Simulation summary

Al5AsSb4 (space group R3m), +3% uniaxial strain along [1-100], other dimensions held
functional: DFT-PBEsol
remark: without LO-TO splitting
maximum zone-center phonon frequency (no LO-TO splitting): 344 cm^-1

Co₄Mn₃Fe (space group No. 229)
functional: SCAN+rVV10
ΔHf: -0.18 eV per atom

Hg2MgZn3S4Se2 (space group Pm)
functional: r²SCANh
computed energy gap: 1.18 eV

Ca2Sc6O (space group Fm-3m)
functional: DFT (r2SCAN)
mean density of states in a window of roughly ±0.2 eV centred on EF: 1.635 states/eV per atom